DFT results

compound; space group; case; functional; remark; result
BiPbPd; I4mm, No. 107; +1.5% biaxial strain in the (001) plane, other dimensions held; LDA (VWN); doubtful: it includes the strain energy of another functional's geometry; energy difference ΔE with respect to the unstrained lattice 14.78 meV atom⁻¹
Sb2Te3; -; sheet, +1.5% biaxial strain in its plane; GGA-PBE; -; "energy difference ΔE with respect to the unstrained lattice 2.818 meV atom⁻¹; mean in-plane 2D stress (positive = tensile) 1.054 N/m"
ZnMgO2; P3m1, No. 156; +1.5% biaxial strain in the (0001) plane; rigid-ion Morse (force field); -; "energy difference ΔE with respect to the unstrained lattice 3.818 meV atom⁻¹; average in-plane stress (σxx + σyy)/2 (tensile > 0) 3.390 GPa"
cubic zinc(II) sulfide; -; +2% uniaxial strain along [111], other dimensions held; PW91; -; "energy difference ΔE with respect to the unstrained lattice 3.131 meV atom⁻¹; uniaxial stress σ (positive in tension) 2.657 GPa"
T′-praseodymium cuprate; I4/mmm, No. 139; +2.4% biaxial strain in the (001) plane; PET-OMat-S (machine-learned potential); -; "energy difference ΔE with respect to the unstrained lattice 15.78 meV atom⁻¹; average in-plane stress (σxx + σyy)/2 (tensile > 0) 7.145 GPa"
BaSrZr2O6; Fm-3m; +1.6% biaxial strain in the (111) plane, other dimensions held; rigid-ion Morse (force field); -; "energy difference ΔE with respect to the unstrained lattice 9.195 meV atom⁻¹; average in-plane stress (σxx + σyy)/2 (tensile > 0) 6.072 GPa"
Ba2STe; R-3m, No. 166; +1.5% biaxial strain in the (0001) plane, other dimensions held; PET-OMAD-S+D3(BJ) (machine-learned potential); -; "energy difference ΔE with respect to the unstrained lattice 4.316 meV atom⁻¹; average in-plane stress (σxx + σyy)/2 (tensile > 0) 1.271 GPa"
GaAlAs2; P-4m2, No. 115; +0.8% biaxial strain in the (001) plane; GFN1-xTB (tight binding); -; "energy difference ΔE with respect to the unstrained lattice 0.694 meV atom⁻¹; average in-plane stress (σxx + σyy)/2 (tensile > 0) 0.598 GPa"
Ga4Al2P5As; Cm; -2% biaxial strain in the (001) plane; GFN1-xTB (tight binding); -; "energy difference ΔE with respect to the unstrained lattice 6.935 meV atom⁻¹; average in-plane stress (σxx + σyy)/2 (tensile > 0) -2.606 GPa"
Cs4WTeO6; P3; +6.75% shear strain between [1-100] and [11-20]; PET-OMAD-S (machine-learned potential); -; "energy difference ΔE with respect to the unstrained lattice 1.743 meV atom⁻¹; shear stress component 0.420 GPa"
AlBN2; P-4m2, No. 115; +2% biaxial strain in the (100) plane; PET-OMAD-S+D3(BJ) (machine-learned potential); -; "energy difference ΔE with respect to the unstrained lattice 12.93 meV atom⁻¹; average in-plane stress (σxx + σyy)/2 (tensile > 0) 12.55 GPa"
Ca3In; Fm-3m; -2% biaxial strain in the (001) plane; MACE-MPA-0 (machine-learned potential); -; "energy difference ΔE with respect to the unstrained lattice 1.629 meV atom⁻¹; average in-plane stress (σxx + σyy)/2 (tensile > 0) -0.384 GPa"
GaAl3O6; Cm, No. 8; +4.5% biaxial strain in the (010) plane; GGA-PBE; -; "energy difference ΔE with respect to the unstrained lattice 45.72 meV atom⁻¹; average in-plane stress (σxx + σyy)/2 (tensile > 0) 15.12 GPa"
A15 trichromium silicide; -; +1% biaxial strain in the (110) plane; PET-OMat-S (machine-learned potential); -; "energy difference ΔE with respect to the unstrained lattice 3.209 meV atom⁻¹; average in-plane stress (σxx + σyy)/2 (tensile > 0) 4.407 GPa"
AlLiPI; P6_3mc, No. 186; +1% biaxial strain in the (0001) plane; PET-MAD-S 1.6 (machine-learned potential); -; "energy difference ΔE with respect to the unstrained lattice 1.003 meV atom⁻¹; average in-plane stress (σxx + σyy)/2 (tensile > 0) 0.595 GPa"
TiZrHfN3; P3m1, No. 156; -0.5% biaxial strain in the (0001) plane; PET-OMat-S (machine-learned potential); -; "energy difference ΔE with respect to the unstrained lattice 0.732 meV atom⁻¹; average in-plane stress (σxx + σyy)/2 (tensile > 0) -2.105 GPa"
rutile titania; -; +3% uniaxial strain along [001], other dimensions held; Buckingham (force field); -; "energy difference ΔE with respect to the unstrained lattice 11.98 meV atom⁻¹; uniaxial stress σ (positive in tension) 12.30 GPa"
Ti3ZrSi3Ge; Pm, No. 6; +1.5% biaxial strain in the (010) plane, other dimensions held; PET-OMAD-S (machine-learned potential); -; "energy difference ΔE with respect to the unstrained lattice 6.698 meV atom⁻¹; average in-plane stress (σxx + σyy)/2 (tensile > 0) 4.460 GPa"
Pd6PtFe7; P4/mmm, No. 123; +1.5% biaxial strain in the (001) plane, other dimensions held; EAM (force field); -; "energy difference ΔE with respect to the unstrained lattice 6.943 meV atom⁻¹; average in-plane stress (σxx + σyy)/2 (tensile > 0) 5.417 GPa"
SnTa3S6; P6_3/mcm, No. 193; -1% biaxial strain in the (11-20) plane; SevenNet-0 (machine-learned potential); -; "energy difference ΔE with respect to the unstrained lattice 1.342 meV atom⁻¹; average in-plane stress (σxx + σyy)/2 (tensile > 0) -0.995 GPa"
NiCoFe2; P2/m, No. 10; -1.6% biaxial strain in the (100) plane; EAM (force field); -; "energy difference ΔE with respect to the unstrained lattice 6.423 meV atom⁻¹; average in-plane stress (σxx + σyy)/2 (tensile > 0) -5.790 GPa"
WTi2V2C5; R3m; +1.6% biaxial strain in the (0001) plane; PET-MAD-S 1.6 (machine-learned potential); -; "energy difference ΔE with respect to the unstrained lattice 7.116 meV atom⁻¹; average in-plane stress (σxx + σyy)/2 (tensile > 0) 7.221 GPa"
rock-salt CaS; Fm-3m; +1% uniaxial strain along [001]; GGA-PBEsol; doubtful: it includes the strain energy of another functional's geometry; energy difference ΔE with respect to the unstrained lattice 3.190 meV atom⁻¹
SnCs2GeI6; P4/m, No. 83; -2% uniaxial strain along [001]; SevenNet-l3i5 (machine-learned potential); -; "energy difference ΔE with respect to the unstrained lattice 1.788 meV atom⁻¹; uniaxial stress σ (positive in tension) -0.670 GPa"
SnGeO4; Cmmm, No. 65; +1.5% shear strain between [100] and [001]; GGA-PBEsol; -; "energy difference ΔE with respect to the unstrained lattice 1.108 meV atom⁻¹; shear stress component 2.192 GPa"
MgSiN2; R3m; +3% biaxial strain in the (0001) plane; rSCAN; -; "energy difference ΔE with respect to the unstrained lattice 23.59 meV atom⁻¹; average in-plane stress (σxx + σyy)/2 (tensile > 0) 11.19 GPa"
Hf2ZrS3Se3; -; sheet, +2% uniaxial strain along a shortest lattice vector; PET-MAD-S 1.6+D3(BJ) (machine-learned potential); -; "energy difference ΔE with respect to the unstrained lattice 3.412 meV atom⁻¹; uniaxial stress (tension positive) 1.351 N/m"
AlInAsSb; Pmm2, No. 25; +2.4% biaxial strain in the (001) plane, other dimensions held; PET-MAD-S 1.6 (machine-learned potential); -; "energy difference ΔE with respect to the unstrained lattice 11.65 meV atom⁻¹; average in-plane stress (σxx + σyy)/2 (tensile > 0) 2.586 GPa"
CaGa2As2; R-3m; +1% uniaxial strain along [11-20]; PET-OMAD-S (machine-learned potential); -; "energy difference ΔE with respect to the unstrained lattice 0.645 meV atom⁻¹; uniaxial stress σ (positive in tension) 0.925 GPa"
Li8SnO6; R-3; +2% biaxial strain in the (10-10) plane, other dimensions held; rigid-ion Morse (force field); -; "energy difference ΔE with respect to the unstrained lattice 5.855 meV atom⁻¹; average in-plane stress (σxx + σyy)/2 (tensile > 0) 5.008 GPa"
NbTaK2O6; P4/mmm, No. 123; +4.5% shear strain between [110] and [001]; GGA-PBEsol; -; "energy difference ΔE with respect to the unstrained lattice 7.749 meV atom⁻¹; shear stress component 4.359 GPa"
dwornikite (H2NiSO5); -; -1% uniaxial strain along [001]; SevenNet-0 (machine-learned potential); -; "energy difference ΔE with respect to the unstrained lattice 0.233 meV atom⁻¹; uniaxial stress σ (positive in tension) -0.766 GPa"